Computed values

Formula & Symmetry & Case & Method & Calculated smallest valence-to-conduction band gap at the same k-point [eV] & lab value \\
\hline
HfO2 & Pca21 & -3% uniaxial strain along [010], other dimensions held & HSE06 hybrid DFT & 6.199 & unstrained HfO2 (phase not stated): smallest direct gap 5.9 eV \\
Ag$_{2}$TlPO$_{4}$ & I$\bar{4}$2m & on the lattice of Na2TlPO4 & r2SCAN meta-GGA & 2.353 & - \\